DFT results

Formula & System & Method & Remark & Result \\
\hline
methylated a-SiO$_2$ representing SiOCH, with surface densities of 2.8 nm⁻² for Si-CH$_3$ and 1.4 nm⁻² for OH & reaction OH* + FC6H4NH2 → C6H5FN* + H2O, 1.45 nm² cell, gas at 10 Pa & transition-state theory on r²SCAN+rVV10 & this method missed its lab check on sticking probabilities; one patch of a glass that a learned potential made; the slab may have a lower form; with estimated vibrations & E$_a$(from adsorbed state, 250 °C) in the Arrhenius rate law 1.70 eV; log10(A / s⁻¹) for the reaction from the adsorbed state at 250 °C 12.0; log10 of the rate constant from the adsorbed state in s⁻¹ at 250 °C -4.5; log10(k$_{rev}$/s⁻¹) at 250 °C 2.7; log10 of the reactive sticking coefficient at 250 °C -14.2 \\
clean Ru(0001) & reaction Ru(C6H6)(chd) → C12H13Ru* + H* (by C-H scission; Ru(C6H6)(chd) = (benzene)(1,3-cyclohexadiene)ruthenium) at a full inhibitor layer of acetic acid (bound by AcOH → C2H3O2* + ½ H2; 7.6 per nm²), less one molecule per cell,, 1.57 nm² cell, gas at 10 Pa & transition-state theory on rev-vdW-DF2//r²SCAN+rVV10 & not checked against measurements; with estimated vibrations & E$_a$(from adsorbed state, 250 °C) in the Arrhenius rate law 2.36 eV; log10 of the rate constant from the adsorbed state in s⁻¹ at 250 °C -9.9; log10(k$_{rev}$/s⁻¹) at 250 °C 8.7; log10 of the reactive sticking coefficient at 250 °C -24.6 \\
amorphous HfO$_2$ with 6.7 OH/nm² & reaction O-H* + Hf(NMe2)4 → O-Hf(NMe2)3* + HNMe2 (Hf(NMe2)4 = tetrakis(dimethylamido)hafnium) at a full inhibitor layer of methanesulfonic acid (bound by MeSO3H + OH* → CH3SO3* + H2O; 4.2 per nm²), less one molecule per cell,, 1.19 nm² cell, gas at 10 Pa & transition-state theory on ωB97M-V//r²SCAN+rVV10 & not checked against measurements; an unconfirmed saddle; one patch of a glass that a learned potential made; the reference layer relaxed to a lower form; with estimated vibrations & E$_a$(from adsorbed state, 250 °C) in the Arrhenius rate law 0.28 eV; log10 of the rate constant from the adsorbed state in s⁻¹ at 250 °C 5.2; log10(k$_{rev}$/s⁻¹) at 250 °C 11.9; log10 of the reactive sticking coefficient at 250 °C -5.3 \\
clean Cu(111) & reaction HfI4 → HfI3* + I*, 0.88 nm² cell, gas at 10 Pa & transition-state theory on optB88-vdW//r²SCAN+rVV10 & r2SCAN+rVV10 missed its lab check on sticking probabilities & E$_a$(from adsorbed state, 250 °C) in the Arrhenius rate law 0.14 eV; log10 of the rate constant from the adsorbed state in s⁻¹ at 250 °C 11.0; log10(k$_{rev}$/s⁻¹) at 250 °C 10.3; log10 of the one-way (forward) rate per site in s⁻¹ at 250 °C, with no reverse reaction 3.9 \\
Cu2O(100) with 5.6 bridging OH per nm² (a model of copper's native oxide) & reaction OH* + BuSH → SBu* + H2O (BuSH = butanethiol), 1.43 nm² cell, gas at 10 Pa & transition-state theory on rev-vdW-DF2//r²SCAN+rVV10 & this method missed its lab check on sticking probabilities & E$_a$(from adsorbed state, 250 °C) in the Arrhenius rate law 0.52 eV; log10 of the rate constant from the adsorbed state in s⁻¹ at 250 °C 7.4; log10(k$_{rev}$/s⁻¹) at 250 °C 9.0; log10 of the reactive sticking coefficient at 250 °C -4.4 \\
clean Mo(110) & reaction [C4H9S]* + MoCl5 → Cl* + [C4H9S]MoCl4* at a full inhibitor layer of butanethiol (bound by BuSH → C4H9S* + ½ H2; 5.9 per nm²), less one molecule per cell,, 1.54 nm² cell, gas at 10 Pa & transition-state theory on r²SCAN+rVV10 & not checked against measurements; from a constrained structure, not a true saddle; the adsorbed precursor is ionized, so this holds only at about one per cell; the top may be a constrained point on the way into the layer; with estimated vibrations & E$_a$(from adsorbed state, 400 °C) in the Arrhenius rate law 0.58 eV; log10(A / s⁻¹) for the reaction from the adsorbed state at 400 °C 12.2; log10 of the rate constant from the adsorbed state in s⁻¹ at 400 °C 7.8 \\
Si(100)-(2×1), with one H on each dimer atom, carrying the product of Mo(CO)6 → Mo(CO)5* + CO & reaction Mo(CO)5* + H2 → Mo(CO)4(H2)* + CO, 1.18 nm² cell, gas at 10 Pa & transition-state theory on HSE06-D3(BJ)//r²SCAN+rVV10 & not checked against measurements; a lower path may exist; the ligand could probably leave far faster unaided & E$_a$(from adsorbed state, 250 °C) in the Arrhenius rate law 1.45 eV; log10 of the rate constant from the adsorbed state in s⁻¹ at 250 °C -1.7; log10(k$_{rev}$/s⁻¹) at 250 °C 8.3; log10 of the reactive sticking coefficient at 250 °C -13.8 \\
bare W(110) & reaction CH3O3S* + H2 → MeSO3H + H* at a full inhibitor layer of methanesulfonic acid (bound by MeSO3H → CH3SO3* + ½ H2; 6.1 per nm²), 1.48 nm² cell, gas at 10 Pa & transition-state theory on rev-vdW-DF2//r²SCAN+rVV10 & r2SCAN+rVV10 missed its lab check on layers' densities and losses; a higher saddle may lie on the way & E$_a$(from adsorbed state, 250 °C) in the Arrhenius rate law 1.08 eV; log10 of the rate constant from the adsorbed state in s⁻¹ at 250 °C 0.7; log10(k$_{rev}$/s⁻¹) at 250 °C 10.0; log10 of the reactive sticking coefficient at 250 °C -12.2 \\
amorphous Al$_2$O$_3$ with 7.2 OH/nm² & reaction O-H* + GaCl3 → O-GaCl2* + HCl, 1.11 nm² cell, gas at 10 Pa & transition-state theory on r²SCAN+rVV10 & this method missed its lab check on sticking probabilities; includes a surface proton's move; one patch of a glass that a learned potential made; other bonds change too; the saddle covers only part of the step; the slab has a lower form; with estimated vibrations & E$_a$(from adsorbed state, 250 °C) in the Arrhenius rate law 1.29 eV; log10(A / s⁻¹) for the reaction from the adsorbed state at 250 °C 11.8; log10 of the rate constant from the adsorbed state in s⁻¹ at 250 °C -0.6 \\
clean TiN(100) & reaction MoOCl4 → MoOCl3* + Cl* at a full inhibitor layer of pyridine (bound by pyridine → C5H4N* + ½ H2; 4.5 per nm²), 1.78 nm² cell, gas at 10 Pa & transition-state theory on r²SCAN+rVV10 & not checked against measurements; each molecule is taken to wait as the bound ion; its electronic state is in doubt; the adsorbed precursor is ionized, so this holds only at about one per cell; with estimated vibrations & E$_a$(from adsorbed state, 400 °C) in the Arrhenius rate law 0.86 eV; log10(A / s⁻¹) for the reaction from the adsorbed state at 400 °C 10.9; log10 of the rate constant from the adsorbed state in s⁻¹ at 400 °C 4.4; log10 of the one-way (forward) rate per site in s⁻¹ at 400 °C, with no reverse reaction 3.9 \\
clean Ir(111) & reaction BuSH → SBu* + H* (by S-H scission; BuSH = butanethiol), 1.02 nm² cell, gas at 10 Pa & transition-state theory on optB88-vdW//r²SCAN+rVV10 & r2SCAN+rVV10 missed its lab check on sticking probabilities & E$_a$(from adsorbed state, 250 °C) in the Arrhenius rate law 0.16 eV; log10 of the rate constant from the adsorbed state in s⁻¹ at 250 °C 11.4; log10(k$_{rev}$/s⁻¹) at 250 °C 4.4; log10 of the reactive sticking coefficient at 250 °C 0.0 \\
model native oxide of W: a-WO$_3$, 4.1 OH nm⁻² & reaction [C4H9S]* + MoCl5 → Cl* + [C4H9S]MoCl4 at a full inhibitor layer of butanethiol (bound by BuSH + OH* → C4H9S* + H2O; 4.1 per nm²), 1.46 nm² cell, gas at 10 Pa & transition-state theory on optB88-vdW//r²SCAN+rVV10 & not checked against measurements; a lower path may exist; an unconfirmed saddle; one patch of a glass that a learned potential made; with estimated vibrations & E$_a$(from adsorbed state, 400 °C) in the Arrhenius rate law 1.02 eV; log10 of the rate constant from the adsorbed state in s⁻¹ at 400 °C 4.8; log10 of the reactive sticking coefficient at 400 °C -6.4 \\
amorphous Si$_3$N$_4$, surface groups: 4.3 NH$_2$/nm² + 4.3 NH/nm² & reaction [C5H7O2]* + HfCp(OMe)3 → OMe* + [C5H7O2]Hf(C5H5)(OMe)2 (HfCp(OMe)3 = (cyclopentadienyl)trimethoxohafnium) at a full inhibitor layer of acetylacetone (enol) (bound by Hacac + NH2* → C5H7O2* + NH3; 3.4 per nm²), 1.16 nm² cell, gas at 10 Pa & transition-state theory on r²SCAN+rVV10 & not checked against measurements; from a constrained structure, not a true saddle; its edge-sharing tetrahedra may be unusually reactive; one patch of a glass that a learned potential made; the slab has a lower form; with estimated vibrations & E$_a$(from adsorbed state, 250 °C) in the Arrhenius rate law 4.24 eV; log10(A / s⁻¹) for the reaction from the adsorbed state at 250 °C 9.0; log10 of the rate constant from the adsorbed state in s⁻¹ at 250 °C -31.8; log10 of the reactive sticking coefficient at 250 °C -42.8 \\
amorphous TiO$_2$ with 4.1 OH/nm² & reaction [C5H13O2Si]* + Ru(tmm)(CO)3 → [C5H13O2Si]Ru(tmm)(CO)2* + CO (Ru(tmm)(CO)3 = tricarbonyl(trimethylenemethane)ruthenium) at a full inhibitor layer of trimethoxy(propyl)silane (bound by Si(nPr)(OMe)3 + H* → SiC5H13O2* + CH4O; 2.0 per nm²), 1.46 nm² cell, gas at 10 Pa & transition-state theory on ωB97M-V//r²SCAN+rVV10 & not checked against measurements; an unconfirmed saddle; one patch of a glass that a learned potential made; with estimated vibrations & E$_a$(from adsorbed state, 250 °C) in the Arrhenius rate law 1.55 eV; log10 of the rate constant from the adsorbed state in s⁻¹ at 250 °C -2.2; log10(k$_{rev}$/s⁻¹) at 250 °C 8.0; log10 of the reactive sticking coefficient at 250 °C -13.9 \\
clean Co(0001) & reaction Zr(NMe2)4 → C8H23N4Zr* + H* (by C-H scission; Zr(NMe2)4 = tetrakis(dimethylamido)zirconium), 0.84 nm² cell, gas at 10 Pa & transition-state theory on optB88-vdW//r²SCAN+rVV10 & r2SCAN+rVV10 missed its lab check on sticking probabilities; crowded by its periodic images; with estimated vibrations & E$_a$(from adsorbed state, 250 °C) in the Arrhenius rate law 0.64 eV; log10 of the rate constant from the adsorbed state in s⁻¹ at 250 °C 7.0; log10(k$_{rev}$/s⁻¹) at 250 °C 6.1; log10 of the reactive sticking coefficient at 250 °C 0.0 \\
native cobalt oxide, modelled as wurtzite CoO(0001) with 5.7 bridging OH/nm² & reaction [C2H3O2]* + HfCl4 → Cl* + [C2H3O2]HfCl3* at a full inhibitor layer of acetic acid (bound by AcOH + OH* → C2H3O2* + H2O; 5.7 per nm²), 1.40 nm² cell, gas at 10 Pa & transition-state theory on HSE06-D3(BJ)//r²SCAN+rVV10 & not checked against measurements; a higher saddle may lie on the way; an unconfirmed saddle; with estimated vibrations & E$_a$(from adsorbed state, 250 °C) in the Arrhenius rate law 0.20 eV; log10 of the rate constant from the adsorbed state in s⁻¹ at 250 °C 11.2; log10 of the one-way (forward) rate per site in s⁻¹ at 250 °C, with no reverse reaction 2.2 \\
disordered RuO$_2$ layer on Ru(0001), with 3.8 OH per nm² (a model of ruthenium's native oxide) & reaction O-H* + Ru(tmm)(CO)3 → O-Ru(CO)3(tmm·H)* (Ru(tmm)(CO)3 = tricarbonyl(trimethylenemethane)ruthenium), 1.57 nm² cell, gas at 10 Pa & transition-state theory on rev-vdW-DF2//r²SCAN+rVV10 & this method missed its lab check on sticking probabilities; a lower path may exist; includes a change of the surface's moments; its electronic state is in doubt; one patch of a glass that a learned potential made; the adsorbed molecule has a nearly broken bond & E$_a$(from adsorbed state, 250 °C) in the Arrhenius rate law 0.66 eV; log10 of the rate constant from the adsorbed state in s⁻¹ at 250 °C 8.1; log10 of the one-way (forward) rate per site in s⁻¹ at 250 °C, with no reverse reaction -2.5 \\
amorphous MoO3 with 4.1 OH per nm² (a model of molybdenum's native oxide) & reaction O-H* + HfCl4 → O-HfCl3* + HCl at a full inhibitor layer of aniline (bound by aniline + OH* → C6H6N* + H2O; 2.7 per nm²), 1.46 nm² cell, gas at 10 Pa & transition-state theory on HSE06-D3(BJ)//r²SCAN+rVV10 & not checked against measurements; from a constrained structure, not a true saddle; one patch of a glass that a learned potential made; with estimated vibrations & E$_a$(from adsorbed state, 250 °C) in the Arrhenius rate law 0.75 eV; log10 of the rate constant from the adsorbed state in s⁻¹ at 250 °C 5.9; log10 of the reactive sticking coefficient at 250 °C 0.0 \\
AlN(0001), with NH2 on three in four of the top Al atoms and NH3 on the rest & reaction Ru(chd)(CO)3 → Ru(chd)(CO)2* + CO (Ru(chd)(CO)3 = tricarbonyl(1,3-cyclohexadiene)ruthenium), 1.00 nm² cell, gas at 10 Pa & transition-state theory on r²SCAN+rVV10 & this method missed its lab check on sticking probabilities; the polar slab has an unscreened field & E$_a$(from adsorbed state, 250 °C) in the Arrhenius rate law 2.10 eV; log10(A / s⁻¹) for the reaction from the adsorbed state at 250 °C 13.6; log10 of the rate constant from the adsorbed state in s⁻¹ at 250 °C -6.7; log10(k$_{rev}$/s⁻¹) at 250 °C 11.9; log10 of the reactive sticking coefficient at 250 °C -19.4 \\
amorphous Ta$_2$O$_5$ with 4.7 OH/nm² & reaction [C2H3O2]H* + HfCl4 → [C2H3O2]HfCl3* + HCl at a full inhibitor layer of acetic acid (bound by AcOH + OH* → C2H3O2* + H2O; 3.9 per nm²), 1.27 nm² cell, gas at 10 Pa & transition-state theory on r²SCAN+rVV10 & not checked against measurements; an unconfirmed saddle; one patch of a glass that a learned potential made; the slab has a lower form; with estimated vibrations & E$_a$(from adsorbed state, 250 °C) in the Arrhenius rate law 1.35 eV; log10(A / s⁻¹) for the reaction from the adsorbed state at 250 °C 13.1; log10 of the rate constant from the adsorbed state in s⁻¹ at 250 °C 0.1; log10(k$_{rev}$/s⁻¹) at 250 °C 9.3; log10 of the reactive sticking coefficient at 250 °C -0.2 \\
clean Pt(111) & reaction Hf(NMe2)4 → C8H23HfN4* + H* (by C-H scission; Hf(NMe2)4 = tetrakis(dimethylamido)hafnium) at a full inhibitor layer of butanethiol (bound by BuSH → C4H9S* + ½ H2; 5.4 per nm²), 1.67 nm² cell, gas at 10 Pa & transition-state theory on r²SCAN+rVV10 & not checked against measurements; a higher saddle may lie on the way; a surface atom is drawn up, over an unknown barrier; an unconfirmed saddle; with estimated vibrations & E$_a$(from adsorbed state, 250 °C) in the Arrhenius rate law 2.39 eV; log10(A / s⁻¹) for the reaction from the adsorbed state at 250 °C 9.2; log10 of the rate constant from the adsorbed state in s⁻¹ at 250 °C -13.8; log10 of the reactive sticking coefficient at 250 °C -28.0 \\